Simulation summary

With rSCAN, we obtain for GaAl<sub>3</sub>PSbAs<sub>2</sub> (#38) (remark: doubtful: it includes the strain energy of another functional's geometry) a formation energy of -0.51 eV per atom. With r²SCAN, we obtain for lanthanum diantimonide (LaSb<sub>2</sub>) (#64) (remark: doubtful) a density of states within about 0.4 eV of the Fermi level of 0.391 states/eV per atom. With PBEsol, we obtain for a Mg<sub>Al</sub> center (next to 3 As and 1 P) in Ga<sub>3</sub>Al<sub>3</sub>P<sub>2</sub>As<sub>4</sub> (#156) (8.33% Mg) (remark: doubtful: the moment doesn't fit the electron count, so bands are partly filled on this k-mesh) a net spin moment of the cell of 0.540 μB and a largest spin moment on one atom of 0.054 μB. Calculations on InGaAlP<sub>3</sub> (#156) with PBE0@PBE yield a theoretical widest gap near the Fermi level of 2.252 eV and a theoretical gap between filled and empty levels of 2.252 eV. Calculations on a neutral Nb vacancy in TaNbO5 (Pm) (28-atom cell) with PBE (remark: doubtful: the moment doesn't fit the electron count, so bands are partly filled on this k-mesh) yield a net spin moment of the cell of 0.616 μB and a largest spin moment on one atom of 0.409 μB. Calculations on Mg<sub>8</sub>TeS<sub>3</sub>Se<sub>4</sub> (#166) with PBEsol yield a volume of 19.9 Å³ per atom. Calculations on a neutral V<sub>W</sub> center (next to 6 S) in WMoS<sub>3</sub>Te (#156) (36-atom cell, from the pure elements) with PBE+D3(BJ) yield a formation energy of 5.70 eV. Calculations on the (010) facet of YSc<sub>4</sub>N<sub>5</sub> (#71) (9.2 Å film) with BLYP yield an ionization energy of 2.86 eV.